Relaxed structures from a DFT study of CN adsorbed on Al/Ru-terminated RuAl(110)

They can include metastable forms and reference structures, such as a clean host or a free molecule. Learned potentials proposed many of the starting structures, and made any amorphous part.

A slab (Al32CNRu32), relaxed in rev-vdW-DF2 with the first 32 atoms held:
66
Lattice="10.3674 0 0 -3.4558 9.7744 0 0 0 22.5" pbc="T T F"
Ru 0.864 1.222 6
Al 3.456 1.222 6
Ru 6.048 1.222 6
Al 8.639 1.222 6
Al 0 3.665 6
Ru 2.592 3.665 6
Al 5.184 3.665 6
Ru 7.776 3.665 6
Ru -0.864 6.109 6
Al 1.728 6.109 6
Ru 4.32 6.109 6
Al 6.912 6.109 6
Al -1.728 8.553 6
Ru 0.864 8.553 6
Al 3.456 8.553 6
Ru 6.048 8.553 6
Al 0 0 8.116
Ru 2.592 0 8.116
Al 5.184 0 8.116
Ru 7.776 0 8.116
Ru -0.864 2.444 8.116
Al 1.728 2.444 8.116
Ru 4.32 2.444 8.116
Al 6.912 2.444 8.116
Al -1.728 4.887 8.116
Ru 0.864 4.887 8.116
Al 3.456 4.887 8.116
Ru 6.048 4.887 8.116
Ru -2.592 7.331 8.116
Al 0 7.331 8.116
Ru 2.592 7.331 8.116
Al 5.184 7.331 8.116
Ru 0.881 1.209 10.219
Ru 6.048 1.23 10.214
Al 8.648 1.223 10.215
Al -0.002 3.66 10.199
Ru 2.6 3.668 10.214
Al 5.189 3.673 10.166
Ru 7.775 3.664 10.21
Ru -0.865 6.105 10.215
Al 1.727 6.117 10.215
Ru 4.318 6.108 10.21
Al 6.907 6.103 10.219
Al -1.735 8.543 10.2
Al 3.451 8.549 10.199
Ru 0.846 8.564 10.219
Ru 6.044 8.55 10.215
Al 3.46 1.228 10.264
Al 5.218 0.015 12.3
Ru -0.837 2.457 12.3
Al 1.73 2.481 12.301
Ru 5.987 4.802 12.295
Ru 0.825 4.884 12.291
Al 8.582 4.896 12.343
Ru -2.582 7.345 12.297
Al 5.211 7.28 12.343
Ru 2.595 7.361 12.3
Ru 4.329 9.736 12.291
Al 10.357 0.011 12.351
Al 6.961 2.401 12.351
Ru 4.343 2.477 12.443
Al 3.4 4.919 12.351
Al 0.014 7.325 12.351
Ru -0.881 9.75 12.406
C 3.561 1.37 13.863
N 2.985 0.554 14.553

A slab (Al32CNRu32), relaxed in rev-vdW-DF2 with the first 32 atoms held:
66
Lattice="10.3674 0 0 -3.4558 9.7744 0 0 0 22.5" pbc="T T F"
Ru 0.864 1.222 6
Al 3.456 1.222 6
Ru 6.048 1.222 6
Al 8.639 1.222 6
Al 0 3.665 6
Ru 2.592 3.665 6
Al 5.184 3.665 6
Ru 7.776 3.665 6
Ru -0.864 6.109 6
Al 1.728 6.109 6
Ru 4.32 6.109 6
Al 6.912 6.109 6
Al -1.728 8.553 6
Ru 0.864 8.553 6
Al 3.456 8.553 6
Ru 6.048 8.553 6
Al 0 0 8.116
Ru 2.592 0 8.116
Al 5.184 0 8.116
Ru 7.776 0 8.116
Ru -0.864 2.444 8.116
Al 1.728 2.444 8.116
Ru 4.32 2.444 8.116
Al 6.912 2.444 8.116
Al -1.728 4.887 8.116
Ru 0.864 4.887 8.116
Al 3.456 4.887 8.116
Ru 6.048 4.887 8.116
Ru -2.592 7.331 8.116
Al 0 7.331 8.116
Ru 2.592 7.331 8.116
Al 5.184 7.331 8.116
Ru 0.865 1.218 10.206
Al 3.457 1.23 10.209
Ru 6.05 1.22 10.21
Al 8.641 1.222 10.209
Al 0.005 3.668 10.23
Ru 2.586 3.67 10.223
Al 5.176 3.661 10.209
Ru 7.762 3.653 10.187
Ru -0.868 6.112 10.245
Al 1.728 6.103 10.23
Ru 4.323 6.109 10.206
Al 6.915 6.129 10.23
Al -1.746 8.543 10.23
Ru 0.871 8.57 10.187
Al 3.456 8.551 10.209
Ru 6.045 8.555 10.207
Ru 2.595 0.024 12.284
Al 5.181 0.013 12.344
Ru 7.767 0.006 12.298
Al 1.714 2.435 12.334
Ru 4.314 2.447 12.309
Al 6.899 2.442 12.344
Ru 9.489 2.402 12.302
Al 8.581 4.797 12.273
Al 3.46 4.903 12.334
Ru 6.026 4.876 12.284
Al 5.202 7.34 12.317
Al 0.066 7.416 12.273
Ru 2.626 7.359 12.302
Al 6.909 9.754 12.317
Ru 0.875 4.88 12.42
Ru 7.772 7.333 12.409
C -0.325 5.728 13.66
N -1.334 6.441 13.805

A slab (Al32CNRu32), relaxed in rev-vdW-DF2 with the first 32 atoms held:
66
Lattice="10.3674 0 0 -3.4558 9.7744 0 0 0 22.5" pbc="T T F"
Ru 0.864 1.222 6
Al 3.456 1.222 6
Ru 6.048 1.222 6
Al 8.639 1.222 6
Al 0 3.665 6
Ru 2.592 3.665 6
Al 5.184 3.665 6
Ru 7.776 3.665 6
Ru -0.864 6.109 6
Al 1.728 6.109 6
Ru 4.32 6.109 6
Al 6.912 6.109 6
Al -1.728 8.553 6
Ru 0.864 8.553 6
Al 3.456 8.553 6
Ru 6.048 8.553 6
Al 0 0 8.116
Ru 2.592 0 8.116
Al 5.184 0 8.116
Ru 7.776 0 8.116
Ru -0.864 2.444 8.116
Al 1.728 2.444 8.116
Ru 4.32 2.444 8.116
Al 6.912 2.444 8.116
Al -1.728 4.887 8.116
Ru 0.864 4.887 8.116
Al 3.456 4.887 8.116
Ru 6.048 4.887 8.116
Ru -2.592 7.331 8.116
Al 0 7.331 8.116
Ru 2.592 7.331 8.116
Al 5.184 7.331 8.116
Ru 0.87 1.223 10.215
Al 3.462 1.219 10.207
Ru 6.062 1.223 10.238
Al 8.65 1.224 10.244
Al 0 3.668 10.166
Ru 2.592 3.667 10.205
Al 5.176 3.668 10.203
Ru 7.77 3.664 10.23
Ru -0.867 6.103 10.217
Al 1.722 6.105 10.217
Ru 4.314 6.108 10.205
Al 6.913 6.117 10.203
Al -1.727 8.542 10.208
Ru 0.863 8.55 10.216
Al 3.461 8.551 10.214
Ru 6.047 8.56 10.208
Ru 4.262 2.479 12.294
Al 6.785 2.552 12.341
Ru 0.82 4.802 12.285
Al 3.395 4.916 12.345
Ru 5.99 4.95 12.285
Ru 2.574 7.341 12.295
Ru 7.773 7.319 12.306
Al 5.171 7.376 12.33
Al -3.396 9.749 12.312
Ru -0.819 9.736 12.292
Al 5.206 0.02 12.353
Ru -0.813 2.44 12.399
Al 1.751 2.393 12.352
Al 8.597 4.878 12.356
Al 0.009 7.277 12.363
Ru 4.361 9.76 12.35
C 8.293 1.707 13.67
N 7.191 1.376 14.128

A slab (Al32CNRu32), relaxed in rev-vdW-DF2 with the first 32 atoms held:
66
Lattice="10.3674 0 0 -3.4558 9.7744 0 0 0 22.5" pbc="T T F"
Ru 0.864 1.222 6
Al 3.456 1.222 6
Ru 6.048 1.222 6
Al 8.639 1.222 6
Al 0 3.665 6
Ru 2.592 3.665 6
Al 5.184 3.665 6
Ru 7.776 3.665 6
Ru -0.864 6.109 6
Al 1.728 6.109 6
Ru 4.32 6.109 6
Al 6.912 6.109 6
Al -1.728 8.553 6
Ru 0.864 8.553 6
Al 3.456 8.553 6
Ru 6.048 8.553 6
Al 0 0 8.116
Ru 2.592 0 8.116
Al 5.184 0 8.116
Ru 7.776 0 8.116
Ru -0.864 2.444 8.116
Al 1.728 2.444 8.116
Ru 4.32 2.444 8.116
Al 6.912 2.444 8.116
Al -1.728 4.887 8.116
Ru 0.864 4.887 8.116
Al 3.456 4.887 8.116
Ru 6.048 4.887 8.116
Ru -2.592 7.331 8.116
Al 0 7.331 8.116
Ru 2.592 7.331 8.116
Al 5.184 7.331 8.116
Ru 0.867 1.242 10.244
Al 3.464 1.216 10.183
Ru 6.05 1.22 10.206
Al 8.636 1.217 10.158
Al -0.001 3.666 10.221
Ru 2.574 3.656 10.244
Al 5.184 3.663 10.213
Ru 7.791 3.674 10.246
Ru -0.867 6.091 10.246
Al 1.731 6.114 10.158
Ru 4.32 6.108 10.203
Al 6.904 6.114 10.194
Al -1.726 8.553 10.214
Ru 0.867 8.551 10.206
Al 3.458 8.551 10.237
Ru 6.048 8.552 10.203
Ru 2.658 0.032 12.291
Ru 7.871 0.094 12.292
Ru 4.311 2.371 12.291
Al 6.833 2.494 12.336
Al 3.523 4.814 12.333
Ru 6.042 4.943 12.299
Ru 2.534 7.21 12.292
Ru 7.721 7.317 12.299
Al -0.074 7.388 12.336
Al 5.111 7.382 12.343
Al -3.363 9.735 12.334
Al 1.83 9.702 12.345
Al 1.771 2.413 12.426
Ru 9.447 2.384 12.358
Al 8.564 4.94 12.407
Ru 0.901 4.96 12.358
C 0.462 3.338 13.674
N -0.59 4.082 13.69
